| formula | space group | case | method | remark | result |
|---|---|---|---|---|---|
| trigonal Sn2Pb3MgSe6 | P3m1 | neutral Pb-on-Se antisite defect (site 6 of 6), vs. pure elements, 36 atoms/cell | MS1 | doubtful: it includes the strain energy of another functional's geometry | energy of formation 3.16 eV |
| SrTe2 | I4/mcm | (100) surface, 13.8 Å film | r²SCAN | - | electron affinity 3.69 eV |